Calculated properties

* HfIrSn (space group F-43m), (110) surface plane, 4.5 Å thick film: optB88-vdW E_vac − EF 4.20 eV
* ScCoPdAl (space group F-43m), (110) surface plane, 6.5 Å thick film: r2SCAN (remark: doubtful) E_vac − EF 3.99 eV
* α-MoB, (100) surface plane, 4.7 Å thick film: HSE12s E_vac − EF 4.16 eV
* Nb4CrN5 (space group I4/m), (001) surface plane, 8.6 Å thick film: r2SCAN E_vac − EF 2.98 eV
* MgSnSi2O6, neutral Mg on the Si site in a sheet, supercell size: 30 atoms: LDA (remark: doubtful) E_vac − EF 4.45 eV
* Ti3TaMo8 (space group Immm), (001) surface plane, 9.5 Å thick film: SG4 E_vac − EF 4.08 eV
* CoCrAs2 (space group Pmn2_1), (100) surface plane, 5.2 Å thick film: PBEsol E_vac − EF 4.51 eV
* CaPd2In7 (space group I4/mmm), (100) surface plane, 6.9 Å thick film: rev-vdW-DF2 E_vac − EF 4.12 eV
* kotulskite (PdTe) (space group P63/mmc), (10-10) surface, 14.4 Å film: LDA E_vac − EF 5.05 eV
* Sn2Si7C (space group R3m), (11-20) surface plane, 7.7 Å thick film: rev-vdW-DF2 E_vac − EF 4.68 eV
* V3Ni2 (space group I4/mmm), (110) surface plane, 3.5 Å thick film: PBEsol E_vac − EF 4.28 eV
* HfAs (space group Cmcm), (001) surface, 17.5 Å film: HISS E_vac − EF 3.19 eV
* Sc3Ir2In3 (space group P-62m), (10-10) surface plane, 6.4 Å thick film: HISS E_vac − EF 3.76 eV
* Ni4GeSi (space group Pmn2_1), (100) surface plane, 5.6 Å thick film: HSE06 E_vac − EF 4.95 eV
* TiV2Se6, Fe substituting for vanadium in a sheet, substitution level 1/6: PBEsol E_vac − EF 5.14 eV
* Ru2CoCu (space group P-6m2), (11-20) surface, 7.8 Å film: PBEsol E_vac − EF 4.49 eV
* ZrTe3 (space group P2_1/m), isolated sheet, layer number N = 1: SCAN+rVV10 (remark: doubtful) E_vac − EF 5.02 eV
* Sc4Pd2Al (space group R-3m), (0001) surface, 22.0 Å film: rev-vdW-DF2 E_vac − EF 2.91 eV
* CoPt3 (space group Pm-3m), (111) surface, 11.1 Å film: r2SCAN E_vac − EF 5.32 eV
* ScAu8Ga2 (space group C2/m), (001) surface plane, 13.0 Å thick film: r2SCAN E_vac − EF 4.38 eV
* TiTaW (space group P3m1), (11-20) surface plane, 9.0 Å thick film: r2SCAN+D3(BJ) E_vac − EF 4.76 eV
* Sc4PtIn3 (space group P4/mmm), (110) surface plane, 11.4 Å thick film: AM05 E_vac − EF 3.23 eV
* CsRhSe2 (space group P-3m1), (11-20) surface plane, 5.8 Å thick film: PBEsol E_vac − EF 3.17 eV
* SrTiSb2 (space group R-3m), (11-20) surface plane, 6.2 Å thick film: PBEsol E_vac − EF 3.51 eV